Calculated properties

crystal	symmetry	system	theory	calculated band gap [eV]
CrCo2	Cmcm	-2% biaxial strain in the (001) plane	optB86b-vdW	0.00
Ga₂InN₆Sc₃	Amm2	(001)-plane biaxial strain: -1%	DFT-PBEsol	0.40
CHf₃N₃Nb	Amm2	-	vdW-DF-cx	0.00
MgS₃Te₃Zn₅	P3m1	uniaxial strain ε = -0.75% along [112̄0]	DFT (LDA)	0.27